DFT results

When a Ga atom (bonded to 4 O; 3.04 Å from the defect) at interstitial H (charge -1; as a hydroxyl; nearest metals Zn at 2.4 Å, Zn at 2.5 Å, Ga at 2.6 Å, Zn at 2.7 Å and Ga at 2.9 Å) in amorphous Ga-Zn oxide (Ga:Zn = 1:1) is calculated with r2SCAN (remark: not checked against measurements; a learned potential made the glass; metals trap two of the electrons; without the cell's charged background, about 0.2 eV higher per unit of positive charge; with the core hole its sign may differ), the initial-state Ga 1s binding-energy shift (relative to its element's mean in the defect-free film) is 0.27 eV and the initial-state Ga 1s binding-energy shift (relative to the same atom without the defect) is 0.06 eV.
We ran r2SCAN on a Ga atom (bonded to 4 O; to 5 O without the defect; 2.58 Å from the defect) at an O vacancy (charge 0; the missing O was bonded to 3 Ga; nearest metals Ga at 1.5 Å, Ga at 1.6 Å, Ga at 2.6 Å, Ga at 3.5 Å and Zn at 3.5 Å) in amorphous In-Ga-Zn oxide (In:Ga:Zn = 1:4:1) (remark: not checked against measurements; a learned potential made the glass; with the core hole its sign may differ) and found that its initial-state Ga 1s binding-energy shift (relative to its element's mean in the defect-free film) is -0.09 eV and its initial-state Ga 1s binding-energy shift (relative to the same atom without the defect) is 0.40 eV.
When a Ga atom (bonded to 5 O; 2.48 Å from the defect) at an O vacancy holding one H (charge -1; as H on metal; the missing O was bonded to 4 Ga; nearest metals Ga at 1.4 Å, Ga at 1.8 Å, Ga at 2.3 Å, Ga at 2.5 Å and Ga at 3.3 Å) in amorphous In-Ga-O with In:Ga = 1:5 is calculated with r2SCAN (remark: not checked against measurements; a learned potential made the glass; it may ionize in a larger cell; metals trap two of the electrons, and in HSE06 such forms are almost never as stable as charge +1; without the cell's charged background, about 0.2 eV higher per unit of positive charge; with the core hole its sign may differ), the initial-state Ga 1s binding-energy shift (relative to its element's mean in the defect-free film) is -0.17 eV and the initial-state Ga 1s binding-energy shift (relative to the same atom without the defect) is -0.22 eV.
We ran r2SCAN on a Ga atom (bonded to 4 O; 3.81 Å from the defect) at interstitial H (charge -1; as H on metal; nearest metals Ga at 1.5 Å, Zn at 2.1 Å, Ga at 2.5 Å, Ga at 2.8 Å and Ga at 2.9 Å) in amorphous Ga-Zn-O with Ga:Zn = 5:1 (remark: not checked against measurements; a learned potential made the glass; usually not the lowest form at this charge; without the cell's charged background, about 0.2 eV higher per unit of positive charge; with the core hole its sign may differ) and found that its initial-state Ga 1s binding-energy shift (relative to its element's mean in the defect-free film) is -0.29 eV and its initial-state Ga 1s binding-energy shift (relative to the same atom without the defect) is 0.05 eV.
When a Ga atom (bonded to 6 O; to 5 O without the defect; 3.88 Å from the defect) at an O vacancy holding one H (charge -1; as H on metal; the missing O was bonded to 3 In and 1 Ga; nearest metals Ga at 1.8 Å, In at 2.2 Å, In at 2.4 Å, In at 2.7 Å and Ga at 2.8 Å) in amorphous In-Ga oxide (In:Ga = 1:2) is calculated with r2SCAN (remark: not checked against measurements; a learned potential made the glass; metals trap two of the electrons, and in HSE06 such forms are almost never as stable as charge +1; includes a lasting rearrangement of the glass; without the cell's charged background, about 0.2 eV higher per unit of positive charge; with the core hole its sign may differ), the initial-state Ga 1s binding-energy shift (relative to its element's mean in the defect-free film) is -0.25 eV and the initial-state Ga 1s binding-energy shift (relative to the same atom without the defect) is 0.03 eV.
We ran r2SCAN on a Ga atom (bonded to 5 O; 2.47 Å from the defect) at an O vacancy holding two H (charge 0; as two H on metals; the missing O was bonded to 3 In and 1 Zn; nearest metals In at 2.2 Å, Zn at 2.2 Å, In at 2.3 Å, In at 2.5 Å and Ga at 3.2 Å) in amorphous In-Ga-Zn oxide (In:Ga:Zn = 4:1:1) (remark: not checked against measurements; a learned potential made the glass; with the core hole its sign may differ) and found that its initial-state Ga 1s binding-energy shift (relative to its element's mean in the defect-free film) is -0.28 eV and its initial-state Ga 1s binding-energy shift (relative to the same atom without the defect) is 0.00 eV.
When a Ga atom (neighbours O at 1.86, 1.88, 1.95 and 2.17 Å; H at 1.67 Å; nearest metal Ga at 2.94 Å; 1.67 Å from the defect) at an O vacancy holding one H (charge -1; as H on metal; the missing O was bonded to 3 Ga; nearest metals Ga at 1.9 Å, Ga at 2.0 Å, Ga at 2.2 Å, Ga at 3.0 Å and Ga at 3.2 Å) in glassy Ga₂O₃ is calculated with r2SCAN (remark: not checked against measurements; a learned potential made the glass; metals trap two of the electrons; without the cell's charged background, about 0.2 eV higher per unit of positive charge; with the core hole its sign may differ), the initial-state Ga 1s binding-energy shift (relative to its element's mean in the defect-free film) is -0.03 eV and the initial-state Ga 1s binding-energy shift (relative to the same atom without the defect) is 0.14 eV.